First-principles data

HSE06 with spin–orbit coupling run on gallium impurity occupying silicon site 1 in plane 3, surrounded by 4 Si, at an amorphous Ti0.33Si0.67 contact on silicon (sample 2) finished: energy change on segregation from the bulk = -0.54 eV, ΔΦBn = 0.474 eV
r2SCAN (VASP, relaxed, k points: 4) run on B for Si in plane 4 (site 3, with 4 Si as neighbours) at a contact of amorphous Ti0.50Si0.50 on Si, sample 6 finished: energy change on segregation from the bulk = -0.32 eV, ΔΦBn = 0.697 eV, dopant-induced volume change = -10.7 Å³
HSE06 with spin–orbit coupling run on substitutional Sn on Si site 1 (6 Ti and 2 Si neighbors) in the film of the amorphous Ti0.50Si0.50/Si contact (sample 11) finished: energy change on segregation from the bulk = 0.48 eV, ΔΦBn = -0.003 eV
HSE06 with spin–orbit coupling run on S for Si in plane 4 (site 2, with 2 Ge and 2 Si as neighbours) at a contact of amorphous Ti0.50(Si,Ge)0.50 on Si0.5Ge0.5, sample 13 finished: energy change on segregation from the bulk = -1.56 eV, ΔΦBn = -0.820 eV
HSE06 with spin–orbit coupling run on As_Si at the a-Ti0.50(Si,Ge)0.50/Si0.5Ge0.5 contact (sample 1, plane 3, site 1, neighbours: 2 Ge, 2 Si) finished: energy change on segregation from the bulk = -0.59 eV, ΔΦBn = -0.644 eV
r2SCAN (VASP, unrelaxed, k points: 4) run on phosphorus impurity occupying silicon site 4 in plane 5, surrounded by 4 Si, at an amorphous Ti0.50Si0.50 contact on silicon (sample 14) finished: energy change on segregation from the bulk = -0.1 eV, ΔΦBn = -0.618 eV
HSE06 with spin–orbit coupling run on boron impurity occupying silicon site 2 in plane 2, surrounded by 4 Si, at an amorphous Ni0.50Si0.50 contact on silicon (sample 3) finished: energy change on segregation from the bulk = -0.3 eV, ΔΦBn = 0.396 eV
r2SCAN (our DFT code, on VASP's structure) run on substitutional As on Si site 1 (2 Ti and 4 Si neighbors) in the film of the amorphous Ti0.50Si0.50/Si contact (sample 6) finished: energy change on segregation from the bulk = -0.51 eV, ΔΦBn = -0.128 eV
HSE06 (VASP, unrelaxed, k points: 2) run on Ga for Si in plane 2 (site 2, with 2 Ge and 2 Si as neighbours) at a contact of amorphous Ni0.50(Si,Ge)0.50 on Si0.5Ge0.5, sample 1 finished: energy change on segregation from the bulk = -0.48 eV, ΔΦBn = 0.425 eV
r2SCAN (VASP, unrelaxed) run on Ga for Ge in plane 3 (site 3, with 2 Ge and 2 Si as neighbours) at a contact of amorphous Ti0.50(Si,Ge)0.50 on Si0.5Ge0.5, sample 10 finished: energy change on segregation from the bulk = -0.35 eV, ΔΦBn = 0.400 eV
r2SCAN (VASP, relaxed) run on substitutional P on Si site 3 (4 Ti and 2 Si neighbors) in layer 1 of the a-Ti0.50(Si,Ge)0.50/Si0.5Ge0.5 interface (sample 6) finished: energy change on segregation from the bulk = -1.54 eV, ΔΦBn = 0.001 eV, dopant-induced volume change = -2.64 Å³
r2SCAN (VASP, unrelaxed, k points: 4, spin orbit: False) run on Sb_Ge at the a-Ni0.50(Si,Ge)0.50/Si0.5Ge0.5 interface (layer 3, site 4, neighbors: 4 Si, sample 2) finished: energy change on segregation from the bulk = -0.71 eV, ΔΦBn = -0.605 eV